Task: estimate the HSE06 hybrid DFT result for F on O's site in a stack of amorphous HfO2 between TiN(001) electrodes (2.0 Å from the electrode's outer plane at interface 1, at a site bonded to 2 Hf + 1 Ti, 8.6×10¹³ per cm²) (remark: one site in one model).
Answer: defect-induced gain in Bader electrons of the electrode 0.48 and atoms-in-molecules (AIM) net charge on the fluorine atom -0.82 e

Q: What does LAK give for H_i in an a-HfO<sub>2</sub> stack with TaN(001) electrodes on both sides (separation of 2.1 Å from the electrode's top atomic plane facing interface 1, areal concentration 8.0×10¹³ cm⁻²) (remark: one site in one model)?
A: The defect-induced gain in Bader electrons of the electrode is -0.20 and the atoms-in-molecules (AIM) net charge on the hydrogen atom is -0.62 e.

Q: What does LAK give for an O vacancy in a TiN(111)/orthorhombic Hf<sub>0.5</sub>Zr<sub>0.5</sub>O<sub>2</sub>/TiN(111) stack with 5.6 extra O atoms per nm² (sheet concentration of 6.3×10¹³ cm⁻² in orthorhombic-phase Hf<sub>0.5</sub>Zr<sub>0.5</sub>O<sub>2</sub>, 8.9 Å from the electrode's outer atomic plane at interface 1, site with bonds to 2 Hf and 2 Zr) (remark: one site in one model)?
A: The defect-induced gain in Bader electrons of the electrode is 0.01.

Q: What does r2SCAN meta-GGA give for an oxygen vacancy in a stack of (010)-oriented monoclinic HfO<sub>2</sub> between two Pt(111) electrodes (in the m-HfO<sub>2</sub> dielectric, 4.5 Å from the terminating plane of the electrode at interface 2, first shell of 3 Hf, density per area 9.4×10¹³ cm⁻²) (remark: one site in one model)?
A: The defect-induced gain in Bader electrons of the electrode is 0.88 and the shortest Hf–Hf interatomic distance across the vacancy is 3.62 Å.

Task: estimate the HSE06 hybrid DFT result for the Hf site occupied by La in a stack of amorphous HfO<sub>2</sub> between two Ti<sub>3</sub>AlC(001) contacts (in amorphous HfO<sub>2</sub>, 9.3 Å from the outermost electrode layer at interface 1, site with 7 O nearest neighbours, areal density 7.2×10¹³ cm⁻²) (remark: one site in one model; run without spin).
Answer: defect-induced gain in Bader electrons of the electrode -0.02, shortest bond distance from the La atom, to a neighboring O 2.25 Å and atoms-in-molecules (AIM) net charge on the lanthanum atom 2.16 e

Q: What does r2SCAN meta-GGA give for an oxygen vacancy in an O-rich Mo(110)/a-SiO<sub>2</sub>/Mo(110) stack (1.8 additional O per nm²) (site coordinated to 3 Mo and 1 Si, 1.6 Å from the electrode's surface plane at interface 2, 8.9×10¹³ cm⁻²) (remark: one site in one model; only metastable here)?
A: The defect-induced gain in Bader electrons of the electrode is 0.44 and the shortest Mo–Mo interatomic distance across the vacancy is 2.56 Å.

Task: estimate the HSE06 hybrid DFT result for La on Al's site in a stack of amorphous Al2O3 between Mo(110) electrodes (2.7 Å from the electrode's outer plane at interface 1, at a site bonded to 4 O, 8.9×10¹³ per cm²) (remark: one site in one model).
Answer: defect-induced gain in Bader electrons of the electrode -0.09 and atoms-in-molecules (AIM) net charge on the lanthanum atom 2.06 e

Task: estimate the DFT (PBEsol) result for La_Zr in a stack of (010)-oriented m-ZrO<sub>2</sub> between (001)-oriented TiN electrodes with an O excess of 5.5 nm⁻² (interface 1, 2.8 Å from the electrode's outer plane, site bound to 7 O, 9.2×10¹³ /cm²) (remark: one site in one model).
Answer: defect-induced gain in Bader electrons of the electrode -0.20 and atoms-in-molecules (AIM) net charge on the lanthanum atom 2.08 e

Q: What does LAK give for an O vacancy in a stack of amorphous HfO2 between W(110) electrodes with 6.2 more O per nm² (1.4 Å from the electrode's outer plane at interface 2, at a site bonded to 1 Hf + 3 W, 8.8×10¹³ per cm²) (remark: one site in one model)?
A: The defect-induced gain in Bader electrons of the electrode is 1.15.

Task: estimate the DFT (PBEsol) result for interstitial O in a stack of amorphous Al2O3 between W(110) electrodes with 6.2 more O per nm² (1.3 Å from the electrode's outer plane at interface 2, 8.8×10¹³ per cm²) (remark: one site in one model).
Answer: defect-induced gain in Bader electrons of the electrode -1.04 and atoms-in-molecules (AIM) net charge on the oxygen atom -1.31 e

Q: What does LAK give for Mo on Hf's site in a stack of monoclinic HfO2(010) between Mo(110) electrodes with 5.6 more O per nm² (in the m-HfO<sub>2</sub> dielectric, 10.5 Å from the terminating plane of the electrode at interface 2, first shell of 7 O, density per area 9.4×10¹³ cm⁻²) (remark: one site in one model; another charge is nearly as low; a level is partly filled, so the charge isn't a whole one)?
A: The defect-induced gain in Bader electrons of the electrode is -0.35 and the atoms-in-molecules (AIM) net charge on the molybdenum atom is 2.02 e.